Computed values

At the r²SCAN level, Cd4GeSiO8 (P2/m) (+1.6% biaxial strain in the (010) plane) shows an average volume per atom of 11.5 Å³/atom. According to LDA, ScSeTe (P-1) has an average volume per atom of 24.8 Å³/atom. At the r²SCAN level, Bi2TeO6 (Cmce) shows an average volume per atom of 13.4 Å³/atom. At the r²SCAN level, WPdNi6 (P4/mmm, tetragonal) shows an average volume per atom of 11.6 Å³/atom. According to PET-OMAD-S (machine-learned potential), NaHg2LaP2 (P-3m1, trigonal) (remark: doubtful: it relaxed to a cell whose proportions differ from the given one's by over 8%) has an average volume per atom of 21.6 Å³/atom. At the GGA-PBEsol level, V2GaS4 (I41/amd, tetragonal) (-2% strain applied along the [110] axis) shows an average volume per atom of 17.4 Å³/atom. At the SOGGA level, SrNiPdSi (R3m, rhombohedral) shows an average volume per atom of 19.2 Å³/atom. According to EAM (force field), Ta5W3 (P4/mmm, tetragonal) (-2.4% strain applied along the [001] axis) has an average volume per atom of 17.0 Å³/atom. According to SevenNet-0 (machine-learned potential), YbPd2Pt (P4/mmm, tetragonal) has an average volume per atom of 17.0 Å³/atom. At the HSE level, barium hexafluoronickelate(IV) (R-3m, rhombohedral) (+1.5% isotropic strain within the (0001) plane) shows an average volume per atom of 14.0 Å³/atom. At the r²SCAN level, GePb6C6Sn (R3m, rhombohedral) shows an average volume per atom of 20.2 Å³/atom. According to SOGGA, RuNi5Cu2 (P-6m2, hexagonal) has an average volume per atom of 11.1 Å³/atom.